We ran ωB97M-V//r2SCAN+rVV10 on the ligand transfer F* + Al(C2H5)3 → C2H5* + AlF(C2H5)2, which hands C2H5 to a top Ga atom (originally bonded to 3 F and 2 O) on fluorinated β-Ga$_{2}$O$_{3}$ (010) surface with an F coverage of 11.6 nm⁻² (cell area 1.37 nm²) (remark: r2SCAN+rVV10 missed its lab check on barriers; the saddle may be that of another motion; the surface is metastable, as it has a lower form) and found that its energy of the TS referenced to the separated reactants is -2.44 eV, its reverse activation energy from the adsorbed products is 0.64 eV and its effective activation energy E$_{a}$,eff (largest uphill climb from any state to a later one, desorption included) is 1.88 eV.
We ran optB88-vdW//r2SCAN+rVV10 on the reaction MoF6 → MoF5* + F* at a full inhibitor layer of butylphosphonic acid (bound by BuPO3H2 + OH* → PC4H10O3* + H2O; 5.4 per nm²) on amorphous Al2O3 with 7.2 OH per nm² (1.11 nm² cell) (remark: not checked against measurements; from a constrained structure, not a true saddle; one patch of a glass that a learned potential made; the reference layer relaxed to a lower form; the slab has a lower form) and found that its transition-state energy referenced to the reactants at infinite separation is 5.50 eV, its transition-state energy relative to the adsorbed state is 5.99 eV and its ΔE$_{TS}$, inhibited minus uninhibited surface, each at its best site is 7.13 eV.
When the reaction Mo(PhEt)2 → C16H19Mo* + H* (by C-H scission; Mo(PhEt)2 = bis(ethylbenzene)molybdenum) at a full inhibitor layer of (dimethylamino)trimethylsilane (bound by SiMe3(NMe2) → SiC5H14N* + ½ H2; 2.0 per nm²), less one molecule per cell, on clean (110) surface of tungsten (supercell area of 1.48 nm²) is calculated with r2SCAN+rVV10 (remark: not checked against measurements; a structure isn't fully relaxed), the transition-state energy referenced to the reactants at infinite separation is -2.38 eV, the ΔE$_{TS}$, inhibited minus uninhibited surface, each at its best site is 1.53 eV and the ΔE, separated reactants → adsorbed products is -3.43 eV.
When the reaction [C2H4S2]H* + HfCl4 → [C2H4S2]HfCl3* + HCl at a full inhibitor layer of 1,2-ethanedithiol (bound by ethanedithiol + NH2* → C2H5S2* + NH3; 3.4 per nm²) on amorphous Si$_{3}$N$_{4}$, surface groups: 4.3 NH$_{2}$/nm² + 4.3 NH/nm² (supercell area of 1.16 nm²) is calculated with rev-vdW-DF2//r2SCAN+rVV10 (remark: not checked against measurements; its edge-sharing tetrahedra may be unusually reactive; one patch of a glass that a learned potential made; the reference layer relaxed to a lower form; the slab has a lower form), the transition-state energy referenced to the reactants at infinite separation is -0.04 eV, the transition-state energy relative to the adsorbed state is 1.05 eV, the ΔE, separated reactants → adsorbed products is -0.09 eV and the ΔE, separated reactants → separated products is 0.10 eV.
We ran rev-vdW-DF2//r2SCAN+rVV10 on the reaction [C2H3O2]* + Ta(NMe2)5 → NMe2* + [C2H3O2]Ta(NMe2)4* (Ta(NMe2)5 = pentakis(dimethylamido)tantalum) at a full inhibitor layer of acetic acid (bound by AcOH → C2H3O2* + ½ H2; 7.6 per nm²) on clean (0001) surface of ruthenium (supercell area of 1.57 nm²) (remark: not checked against measurements; a surface atom is drawn up, over an unknown barrier; from a constrained structure, not a true saddle) and found that its transition-state energy referenced to the reactants at infinite separation is 6.93 eV and its transition-state energy relative to the adsorbed state is 7.47 eV.
We ran r2SCAN+rVV10 on the reaction O-[C3H9Si]* + RuCp2 → O-Ru(C5H5)* + [C3H9Si]C5H5 (RuCp2 = bis(cyclopentadienyl)ruthenium) at a full inhibitor layer of (dimethylamino)trimethylsilane (bound by SiMe3(NMe2) + H* → SiC3H9* + C2H7N; 2.8 per nm²) on a-SiO$_{2}$ (4.1 OH/nm²) (supercell area of 1.45 nm²) (remark: not checked against measurements; a higher saddle may lie on the way; one patch of a glass that a learned potential made; the slab has a lower form) and found that its transition-state energy referenced to the reactants at infinite separation is 3.53 eV and its transition-state energy relative to the adsorbed state is 4.06 eV.
We ran rev-vdW-DF2//r2SCAN+rVV10 on the reaction HfCl4 → HfCl3* + Cl* at a full inhibitor layer of methanesulfonic acid (bound by MeSO3H + OH* → CH3SO3* + H2O; 4.2 per nm²), less one molecule per cell, on a-HfO$_{2}$ (6.7 OH/nm²) (supercell area of 1.19 nm²) (remark: not checked against measurements; one patch of a glass that a learned potential made; the reference layer relaxed to a lower form) and found that its transition-state energy referenced to the reactants at infinite separation is -0.13 eV, its transition-state energy relative to the adsorbed state is 0.82 eV and its ΔE$_{TS}$, inhibited minus uninhibited surface, each at its best site is 1.63 eV.
We ran rev-vdW-DF2//r2SCAN+rVV10 on the reaction [C6H18NSi2]* + Ru(EtCp)2 → EtCp* + [C6H18NSi2]Ru(EtCp) (Ru(EtCp)2 = bis(ethylcyclopentadienyl)ruthenium) at a full inhibitor layer of hexamethyldisilazane (bound by SiMe3(NHSiMe3) → Si2C6H18N* + ½ H2; 1.7 per nm²) on bare TiN(100) (1.78 nm² cell) (remark: not checked against measurements; from a constrained structure, not a true saddle; its electronic state is in doubt) and found that its transition-state energy referenced to the reactants at infinite separation is 5.52 eV and its transition-state energy relative to the adsorbed state is 6.42 eV.